First-principles data

We ran HISS on interstitial H near the a-HfO2/a-InGa3Zn2O8 interface (1.1 Å deep in the amorphous InGa3Zn2O8 measured from interface #1, number of bonds: 1 to O for charge +1 e, 2 to Zn for charge -1 e) (remark: one site in one model; one charge is only metastable; the glass itself may hold the carrier; the same calculation in HSE06 missed its lab check) and found that its (+1/-1) charge transition level above the VBM of amorphous InGa3Zn2O8 is 4.53 eV.
When V_O defect in the interface region of a-Al2O3 on a-InGa3Zn2O8 (a-InGa3Zn2O8 side, 2.8 Å from interface 2, local coordination 3 Ga + 1 Zn) is calculated with HISS (remark: one site in one model; one charge is only metastable; the glass itself may hold the carrier; a lower structure may be missing; the same calculation in HSE06 missed its lab check), the (+2/0) charge transition level above the VBM of amorphous InGa3Zn2O8 is 3.98 eV.